First-principles data

## InGaZnO4 (P2/m), Li on Zn's site next to Zn on Ga's site, Ga and Zn ordered in rows, charge -1, spin 1/2, about C1 symmetry, nucleus: Li with 4 O at 1.95 to 1.99 Å, part of the defect, 1.95 Å from the atom with the most spin
HSE06 results
⁷Li isotropic hyperfine coupling constant: -3.56 MHz
dipolar HFCC A_dip of ⁷Li (A∥ = A_iso + 2A_dip): 2.95 MHz
CQ(⁷Li): -0.07 MHz
Voronoi atomic spin population ρ: -0.005 electrons
p-orbital spin population in the atom's PAW sphere: -0.001 electrons

## cleavage of hydrogen from surface-bound CH3CH(CH3)CH3, with CH3C(CH3)CH3 and H both staying adsorbed, on NiAl(100) terminated by aluminum
RPBE//rev-vdW-DF2 results
ETS − E(gas-phase reactant): 1.70 eV

## glassy AlF3, ligand transfer F* + AlH(CH3)2 → H* + AlF(CH3)2, which hands H to a top Al atom (originally bonded to 5 F), in-plane supercell area: 1.39 nm2
HSE06-D3(BJ)//r²SCAN+rVV10 results
remark: r2SCAN+rVV10 missed its lab check on barriers; a higher saddle may lie on the way; a more strongly bound state lies off this path; one site of one small amorphous model; the barrier may be largely the molecule's release from another site
effective activation energy Ea,eff (largest uphill climb from any state to a later one, desorption included): 1.75 eV

## Al-doped ferroelectric orthorhombic ZrO2 (Pca2_1) with 12.5% of the cations substituted, the dopants clustered on neighboring sites and charge-compensating vacancies on 3.12% of the O sites, no applied stress or strain, modeled with a Zr28Al4O62 cell
r²SCAN+rVV10 results
remark: not checked against measurements
⟨ε∞⟩: 4.82

## O-vacancy defect in an a-In-Sb-O film composition of In:Sb = 5:1 (atomic), per-site values, averaged
DD-PBE0 results
remark: a learned potential made the glass; leaves out levels buried in the valence band, so may be too shallow; some of its traps are shallow in r2SCAN, and may ionise in a larger cell
EKS − E_CBM for the filled defect level, q = 0: -1.59 eV

## amorphous In-Ga-Zn oxide (In:Ga:Zn = 1:1:2), O atom (bonded to 4 Zn; 3.27 Å from the defect) at an O vacancy (charge 0; the missing O was bonded to 1 In, 1 Ga and 2 Zn; nearest metals Zn at 1.8 Å, In at 1.9 Å, Zn at 1.9 Å, Ga at 2.5 Å and Zn at 3.4 Å)
r2SCAN results
remark: such values missed their lab check; a learned potential made the glass
nuclear quadrupole coupling constant C_Q of ¹⁷O: 3.18 MHz
asymmetry ηQ of the quadrupole coupling tensor: 0.49

## GaAs, Si_{As}–V_{As} pair, M_tot = 1 μ_B at q = +1, M_tot = 0 μ_B at q = 0
HSE06 results
remark: one charge is never the lowest (negative U); other motions may carry the capture; one vibration describes it poorly; from an extrapolated curve; such barriers missed their lab check, and real ones can be far lower
Marcus barrier height for electron trapping at the defect with charge +1: 0.11 eV

## Mo2C (Pbcn), Os_{C} center, rich limits from the elemental reference phases or the onset of spontaneous vacancy formation, neglecting secondary compound phases
PBEsol on r²SCAN geometries results
remark: not checked against measurements
solution energy of Os under Mo-rich conditions, relative to bulk Os: 5.35 eV
solution energy of Os under C-rich conditions, relative to bulk Os: 5.96 eV